Compound  Symmetry  Theory  Result
Bi5La3O12  I-43m, No. 217  r²SCAN+U  formation energy -2.34 eV per atom
Ba4Ge3O10  P2/c  DFT (r2SCAN)  net magnetization 0.00 μB per atom